1. Ta5WN6 (P-6): N12 formation energy -0.91 eV per atom
2. CuAl (Pmma): PBEsol transverse speed of sound in a polycrystal 3.017 km/s, elastic Debye temperature 427.8 K